## YAlO3 (R3m), on the lattice of ScAlO3
TPSS results
directional harmonic mean hole mass ⟨1/mh*⟩⁻¹: 0.830 m0

## BiSbTe2 (P3m1), +2.4% biaxial strain in the (0001) plane
PBE+D3(BJ) results
strain along the (0001) plane normal: -2.608 %

## ordered Ge0.25Si0.75O2 (P2/m, no. 10), -2.4% uniaxial strain along [100], other dimensions held
GGA-PBEsol results
mean nearest-neighbour (NN) spacing: 1.783 Å
shortest Ge–X distance (X in the first shell): 1.837 Å
distance from Ge to its farthest first-shell neighbor: 1.897 Å

## InScO3 (P63/mmc, no. 194)
RPBE results
remark: doubtful: it includes the strain energy of another functional's geometry
ΔHf: -2.31 eV per atom

## orthorhombic BiFeO3
GGA-PBE results
unit-cell parameter a: 5.734 Å
unit cell dimension b: 7.747 Å
c lattice constant: 5.436 Å
density: 8.604 g cm⁻³
mean nearest-neighbour (NN) spacing: 2.050 Å
minimum Bi–neighbor distance d_min: 2.348 Å
expt.: BiFeO3 (phase not stated): density = 8.38 g/cm³ (ceramic, X-ray density, nominal composition, minor impurity phases present, X-ray diffraction)

## CuSnO2 (P4mm, no. 99)
rVV10 results
density: 5.508 g cm⁻³
mean nearest-neighbour (NN) spacing: 2.046 Å
unit-cell parameter a: 3.865 Å
c lattice constant: 4.324 Å
mean bond length between the Cu site and its 4 nearest neighbours: 1.966 Å

## Cd2In3ScO8 (R-3m, no. 166)
MACE-MPA-0 (machine-learned potential) results
elastic stiffness constant C44: 39.45 GPa

## HfGeTi2O8 (Pmm2, no. 25)
PET-OMAD-S+D3(BJ) (machine-learned potential) results
remark: doubtful: it relaxed to a cell whose proportions differ from the given one's by over 8%
mean atomic volume: 10.3 Å^3/atom

## RuCoNiSi6 (P3m1, no. 156)
GGA-PBE results
remark: doubtful: it includes the strain energy of another functional's geometry
ΔHf: -0.36 eV per atom

## B2 TiZn (Pm-3m, no. 221), -0.8% biaxial strain in the (001) plane
WC results
mean atomic volume: 14.7 Å^3/atom

## TaSbO5 (P1, no. 1), P1 order with 33% unlike pairs
GGA-PBEsol results
ΔHf: -2.07 eV per atom

## In3GaPSb2As (Pmm2, no. 25), -3% uniaxial strain along [001]
PBE+D3 results
calculated band gap: 0.00 eV

## MnFeNi2 (C2/m, no. 12), +2% uniaxial strain along [100]
AM05 results
remark: not the ground state
net magnetization: 1.44 μB/atom

## W3Nb3PtAg (Pmmm, no. 47), on the lattice of W3Mo3PtAg
r2SCAN+SOC results
DOS near EF (about ±0.2 eV): 0.923 states/eV per atom

## Li2SO (P63mc, no. 186)
DFT-LDA results
unit-cell parameter a: 3.545 Å
c lattice constant: 8.365 Å
density: 2.259 g cm⁻³
mean nearest-neighbour (NN) spacing: 1.994 Å

## GeSi9 (I-4), -2.4% biaxial strain in the (001) plane
GW (G₀W₀@PBE) results
calculated lowest direct band-gap energy E_dir: 1.328 eV

## CdZnSeTe (R3m, no. 160), -1.2% biaxial strain in the (10-10) plane
r²SCAN results
calculated band gap: 0.37 eV

## ilmenite-type MnSnO3 (R-3), -3% biaxial strain in the (0001) plane
GGA-PBE results
net magnetization: 0.00 μB/atom

## HfSnS4, atomically thin sheet
revTPSS results
electron affinity (EA): 6.19 eV

## baddeleyite-type TiO2 (P21/c)
vdW-DF-cx results
ΔHf: -3.32 eV per atom
expt.: TiO2 (rutile, P42/mnm): formation enthalpy = -945 kJ/mol (298.15 K)

## ScBa2TaO6 (Pmm2)
SevenNet-l3i5 (machine-learned potential) results
ΔHf: -3.13 eV per atom

## NbSi2CGe2 (Imm2, no. 44)
optB86b-vdW results
DOS near EF (about ±0.2 eV): 0.376 states/eV per atom

## K3SbTe4 (R3c, no. 161), -1.6% uniaxial strain along [11-20]
GGA-PBE results
calculated band gap: 0.39 eV

## Sr2CdReO6 (Fm-3m, no. 225)
GGA-PBEsol results
ΔHf: -2.23 eV per atom

## WCrO6 (P4/nmm, no. 129)
GGA-PBEsol results
frequency of the highest optical mode at Γ in the computed cell: 1033 cm-1

## Ba2TiSnO6 (Fm-3m, no. 225)
SevenNet-l3i5 (machine-learned potential) results
Voigt–Reuss–Hill shear modulus: 92.43 GPa
VRH Young's modulus: 230.0 GPa
elastic stiffness constant C11: 257.5 GPa
elastic stiffness constant C12: 95.79 GPa
elastic stiffness constant C44: 101.1 GPa
isotropic Poisson ratio (VRH): 0.244

## Sc5Y2N7 (R-3m, no. 166)
PET-MAD-S 1.6 (machine-learned potential) results
lowest optical phonon frequency at Γ (imaginary shown as negative): 83.70 cm-1

## NaAgIBr (R3m)
WC results
ΔHf: -0.92 eV per atom

## SnSiO4 (C2)
MACE-MPA-0 (machine-learned potential) results
bulk elastic modulus: 35 GPa

## MoPd2Co3Si3 (Amm2)
MACE-MPA-0 (machine-learned potential) results
mean atomic volume: 12.4 Å^3/atom

## GaAlBN3 (P3m1, no. 156)
rev-vdW-DF2 results
ΔHf: -0.48 eV per atom

## CdI2-type MgI2 (P-3m1, no. 164)
rVV10 results
lowest optical phonon frequency at Γ (imaginary shown as negative): 62.98 cm-1